Calculations on a 2D slab of ordered ZrTe0.5Se1.5 with PW91 (remark: doubtful: it includes the strain energy of another functional's geometry) yield a mixing enthalpy ΔH_mix with respect to ZrSe2 and ZrTe2 in the same 2D structure of 1.461 meV per atom.